First-principles data

Ga7Te10 (space group R32, No. 155), (11-20) surface plane, 2 Te termination above 2 Ga and Te, from the bulk band edges; HSE06; EA 4.04 eV
MnCrS4 (space group P2/m, No. 10); r2SCAN+rVV10; magnetic moment per atom 0.86 μB per atom
C15 ZrMo2 (space group Fd-3m), (100) surface, ending in half a plane of Mo over Zr; r2SCAN; vacuum work function 3.76 eV
3C-carborundum, P–H complex (P(Si)–H(i)); HSE06; complex binding energy (isolated defects minus complex) for (P(Si)–H(i))^2+ formed from P(Si)^+ + H(i)^+ -0.37 eV; complex binding energy (isolated defects minus complex) for (P(Si)–H(i))^0 formed from P(Si)^+ + H(i)^- 0.41 eV
Cu2O (space group P21/m), (120) surface, ending in half a plane of Cu over O; r2SCAN; surface energy σ 0.75 J/m²
LaMn2O5 (space group Pbam), (100) surface, ending in LaO2 over MnO2; r2SCAN+U; mean specific surface energy 1.10 J/m²; energy of filled surface states above the top of the valence band 0.24 eV; mean surface stress (fxx + fyy)/2 (tension positive) -0.5 N/m
trigonal antimony(III) iodide, Sb self-interstitial (Sb(i)), at the chemical potentials of the host's decomposition phases; r2SCAN+rVV10 with HSE06 band edges (remark: further charges may be stable); E_f(q = +3, EF = E_VBM) -2.36 eV; E_f(q = +2, EF = E_VBM) -0.76 eV; E_f(q = +1, EF = E_VBM) 0.74 eV; E_f(q = 0, EF = E_VBM) 1.78 eV; E_f(q = -1, EF = E_VBM) 2.73 eV
BaAgBi1−xPx (x = 0.5) (space group P63/mmc, No. 194), random alloy; r2SCAN+rVV10; heat of formation -0.81 eV/atom
Na2VO(P2O7) (space group P21/c, No. 14), (010) surface plane, O termination above Na, from the bulk band edges; HSE06; ionisation energy 6.69 eV
Cu2CdGeTe2S2 (space group C2, No. 5), vacant Cd site (Va(Cd)), at the defect's most favorable μ limit; r2SCAN with HSE06 band edges; E_f(q = 0, EF = E_VBM) 1.59 eV; E_f(q = -1, EF = E_VBM) 1.67 eV; E_f(q = -2, EF = E_VBM) 1.81 eV
Y2NiPt3Ge4 (space group P-4m2), (001) surface, ending in half a plane of Pt over Y and, on the other side, ending in half a plane of Pt over 2 Ge; r2SCAN; mean specific surface energy 1.49 J/m²; mean surface stress (fxx + fyy)/2 (tension positive) 1.7 N/m
Zr2Cu2Si2AsP (space group P4mm, No. 99), (100) surface plane, ZrCuSiAs termination above ZrCuSiP; r2SCAN; vacuum work function 4.53 eV